Simulation summary

hybrid DFT (HSE06) gives trigonal AlMg2ScSe5 (space group No. 156) a calculated band gap of 2.57 eV.
DFT (PBE) predicts that tetragonal CrF3K (space group No. 140) has a calculated band gap of 1.02 eV.